First-principles data

With r²SCANh, we obtain for Cs₂KMnF₆ (#225) a G (polycrystalline average) of 18.9 GPa, an isotropic modulus of elasticity E of 48.8 GPa and an isotropic transverse contraction ratio of 0.292.